DFT results

compound & system & method & remark & C_Q(¹⁷O) [MHz] \\
\hline
reduced-density amorphous InGaZnO4 (ρ = 5.53 g cm⁻³) & O atom (bonded to 3 In and 1 Zn; 3.64 Å from the defect) at an O vacancy (charge 0; the missing O was bonded to 3 In and 1 Zn; nearest metals In at 1.7 Å, Zn at 2.0 Å, In at 2.5 Å, In at 2.9 Å and In at 2.9 Å) & HSE06 on r2SCAN geometries & such values missed their lab check; a learned potential made the glass; the sign means little, as η is near 1 & 2.28 \\